Calculated properties

- ScGa2N3 in Pnma: DFT (r2SCAN) volume 12 Å³ per atom
- InNb6Te3Se5 in P-6: DFT (r2SCAN) volume 22 Å³ per atom